DFT results

Ba3SrNi4O8 (Imm2), -0.5% uniaxial strain along [001] / PET-OMat-S (machine-learned potential) / mean atomic volume: 16 A^3/atom
CaBeZn2S4 (I-42m) / GGA-PBEsol / median optical transition energy: 5.915 eV
Sr2CaCl6 (Immm) / rev-vdW-DF2 / mean atomic volume: 27 A^3/atom
Sc2AlNbO7 (C2/m), C2/m order with 100% unlike pairs / AM05 (remark: doubtful: it includes the strain energy of another functional's geometry) / ΔHf: -3.1 eV per atom
Ca2RuAsO6 (C2/m) / MS-PBEl / N(E) within ~0.2 eV of EF: 0.074 states/eV per atom / DOS spin polarization near EF: -91.14 % / highest spin moment of any atom: 0.778 Bohr magnetons
Cu7Cd (Fm-3m), at 10 GPa / DFT-LDA / N(E) within ~0.2 eV of EF: 0.292 states/eV per atom
Rh4Co5 (I4/mmm) / r²SCAN / net magnetization: 1.5 Bohr magnetons per atom
Cs3InF6 (I4/mmm) / GGA-PBEsol / ΔHf: -2.7 eV per atom
C5H5I3GaN (P2_1/c), keeping the C5H5Br3GaN lattice / r²SCAN+D3(BJ) / modulus of rigidity (Hill average): 7.06 GPa / isotropic Young's modulus in the Voigt–Reuss–Hill (VRH) scheme: 19.19 GPa / Poisson's ratio (Voigt–Reuss–Hill average): 0.360
Hg2PoTe (P4/mmm), +2% uniaxial strain parallel to [110] / r²SCAN / lattice parameter a: 4.403 angstrom / c-axis lattice parameter: 6.127 angstrom / density: 10.32 g/cm³ / average nearest-neighbor distance: 3.063 angstrom / shortest Po nearest-neighbour distance: 3.063 angstrom / maximum first-shell bond length around polonium: 3.153 angstrom
Ti2Rh2CoCuAl2 (P-4m2) / r²SCAN / N(E) within ~0.2 eV of EF: 0.530 states/eV per atom / DOS spin polarization near EF: 33.65 % / modulus of rigidity (Hill average): 81.55 GPa / isotropic Young's modulus in the Voigt–Reuss–Hill (VRH) scheme: 213.0 GPa / stiffness matrix element C11: 310.6 GPa / stiffness matrix element C12: 91.32 GPa
Pd8Ge (I4/mmm) / HSE12 / calculated bandgap: 0.0 eV
Si5S6 (C2/m), +0.8% uniaxial strain along [100] / HSE / N(E) within ~0.4 eV of EF: 0.236 states/eV per atom
carbon oxysulfide (R3m) / r²SCAN+D3(BJ) / stiffness matrix element C33: 31.09 GPa / stiffness matrix element C44: 2.46 GPa / Poisson's ratio (Voigt–Reuss–Hill average): 0.258
Rh4CuAl5 (P4/mmm) / rSCAN / calculated bandgap: 0.0 eV
IrCoRhAl4 (Amm2), (001) in-plane biaxial strain of -1% / HSE / calculated bandgap: 0.0 eV
Rb2CrV4O13 (C2) / PBE+U / net magnetization: 0.1 Bohr magnetons per atom
C4H20B4F2N2O6 (P-1), at 3 GPa / MACE-MPA-0+D3(BJ) (machine-learned potential) / mean atomic volume: 8 A^3/atom
K2CdPb (Cmcm) / SG4 / modulus of rigidity (Hill average): 7.82 GPa / isotropic Young's modulus in the Voigt–Reuss–Hill (VRH) scheme: 19.62 GPa / Poisson's ratio (Voigt–Reuss–Hill average): 0.253 / aggregate compressional wave velocity VP: 2.333 km/s / transverse wave speed cT in a polycrystalline solid: 1.341 km/s / θD from the mean sound velocity: 131.9 K
RbNa2Li3P2 (R-3m) / GGA-PBEsol / bulk modulus B: 22 GPa
copper aluminum telluride (I-42d), (001) in-plane biaxial strain of -3% / GGA-PBEsol (remark: doubtful) / me*: 0.11 m₀
Sc3IrO (R-3c) / r²SCAN / calculated bandgap: 0.0 eV
Li2SiWO6 (R-3), R-3 ordering, 100% unlike pairs / GGA-PBEsol / mean atomic volume: 10 A^3/atom
CaAuCdGe2 (I-4m2) / RPA@r²SCAN / ΔHf: -0.3 eV per atom
RuCoCu2Al6 (P3m1) / SevenNet-0 (machine-learned potential) / mean atomic volume: 15 A^3/atom
BaCaCdP2 (Cmc2_1) / r²SCAN / mean atomic volume: 27 A^3/atom
NaCuI6 (P-1), on the lattice of NaAuI6 / HSE / θD from the mean sound velocity: 72.79 K
La3Au2Si4 (C2/m) / vdW-DF-cx / ΔHf: -0.8 eV per atom
In3Al3P2As4 (P3m1), (0001) in-plane biaxial strain of +0.75% / HSE / calculated bandgap: 1.4 eV
In2Al3AsP4 (R3m) / r²SCAN / transverse wave speed cT in a polycrystalline solid: 3.370 km/s / θD from the mean sound velocity: 392.8 K
AgGa2PSe2 (I-4m2), (001) in-plane biaxial strain of +1% / r²SCAN / mean atomic volume: 23 A^3/atom
Sn7Si2C3 (P3m1), under an applied pressure of 2 GPa / HSE / N(E) within ~0.4 eV of EF: 0.306 states/eV per atom